1. KAsTe2 in R-3m: r2SCAN+rVV10 net moment 0.0 μB per atom
2. InGe2Cl6F in P-6m2: rev-vdW-DF2 net moment 0.0 μB per atom
3. Cs3SbSe3 in P213: PBEsol density 4.31 g/cm³
4. BS2 in P21/c: r²SCAN calculated Kane energy of the transition across the least direct gap 0.03 eV
5. tetragonal Al$_{6}$MoTi in P4/mmm, tetragonal: r²SCAN density 4.19 g/cm³, energy above competing phases -1 meV/atom, cohesive energy 4.38 eV/atom, states at Fermi level 0.22 per eV per atom
6. LiMgCdIn in F-43m, wavelength: 250, thickness: 10: PBEsol, for the best-conducting or the mean polarisation energy of the lowest plasmon for the best-conducting or the mean polarisation 10.08 eV
7. AuZrN2 in P63/mmc: r²SCAN volume 15 Å³ per atom
8. orthorhombic Be$_{2}$BrF$_{3}$ in Ama2, orthorhombic: r²SCAN energy of formation -2.9 eV per atom
9. hexagonal Zn$_{3}$Au$_{2}$PdCa$_{3}$ in P$\bar{6}$2m, hexagonal: PET-OMAD rise of pressure for each kelvin at fixed volume and 300 K by a learned potential 3.49 MPa/K
10. BaSrBe4N4 in I422, temperature: 300: Boltzmann equation in PET-OMAD (on a structure that the potential relaxed and DFT didn't) free path beyond which half of the heat is carried at 300 K by the Boltzmann equation in a learned potential 10.5 nm
11. trigonal ScBeBr in P$\bar{3}$m1, trigonal: r2SCAN+rVV10 volume 20 Å³ per atom
12. LiHg2 in P6/mmm: isotropic Eliashberg theory in PBEsol superconducting temperature by isotropic Eliashberg theory 2.8 K